First-principles data

Formula & Space group & Case & Functional & Result \\
\hline
La3AsS3 & C2 & start: r²SCAN & G0W0 from r2SCAN & energy difference between the lowest direct and fundamental quasiparticle gaps (G₀W₀, r²SCAN starting point) 0.05 eV \\
Ca–P pair in the 8 nm Al2Ga17In17N36 layer & - & - & drift-diffusion with HSE06 capture coefficients and radiative matrix elements, and fixed Auger coefficients & internal QE at a drive current density of 1000 A/cm² 32.7 % \\
YCuTe2 & P63mc & (10-10) surface & r2SCAN+rVV10 & E_surf 0.52 J m⁻² \\
L1_2 Cu3Au at Au richness 1 & - & - & PBE (five facets) & mean work function ⟨φ⟩ 4.95 eV; work-function variation 77 meV; average surface stress -1.82 N/m \\
PtB & P-3m1 & - & PBE & E_form -0.01 eV/atom \\
CdAs2O6 & P-31m & - & r2SCAN+rVV10 & density 6.03 g/cm^3; energy above the lowest-energy combination of other phases -79 meV atom⁻¹; cohesion energy 4.20 eV/atom \\
CsS2 & P1 & - & r2SCAN+rVV10 & computed minimum direct energy gap 1.64 eV \\
Li2PtPb (111) & F-43m & - & r2SCAN+rVV10 & E_surf 0.86 J m⁻² \\